crystal & case & theory & remark & normal component of the H$_2$O kinetic energy after 16.3 fs [eV] & normal component of the H$_2$O kinetic energy after 34.3 fs [eV] & normal component of the H$_2$O kinetic energy after 56.8 fs [eV] & normal component of the H$_2$O kinetic energy after 82.3 fs [eV] & normal component of the H$_2$O kinetic energy after 112.3 fs [eV] \\
\hline
amorphous HfO2 with 6.7 OH per nm², then modified (added HF: 6.7 per nm²) & recoil ejection of H2O from the surface, kick along the outward normal to the group H2O as a whole, which has no covalent bonds to the surface and whose H is outermost, 1.19 nm² cell at 0 K, one trajectory after a recoil of 1.017 eV & r²SCAN molecular dynamics & may be off, as the trajectory didn't conserve energy well; a learned potential made the glass & 0.83 & 0.58 & 0.40 & 0.30 & 0.24 \\